r²SCAN+rVV10 gives Ba8Pd3Ag (R-3m) an exfoliation energy of 33.3 meV/Å², a layer exfoliation energy (ΔE_exf) of 208 meV atom⁻¹, a monolayer density of states at the Fermi level of 0.96 per eV per atom, a Φ_monolayer of 2.38 eV and a monolayer thickness between outermost atomic centers of 3.35 angstrom.